Within DFT-PBEsol, substitutional Ru on the Co site in PuCo2 in Fd-3m (doped with 25% ruthenium) (remark: doubtful) is found to have a lattice constant a of 7.049 Å, a mean distance from the doped site to its 6 nearest neighbours of 2.525 Å and a change in volume per atom of 5.576 %.
Within DFT-HSE06, the (100) surface of KLiS in P4/nmm (8.5 Å film) is found to have a surface energy of 0.4 J/m².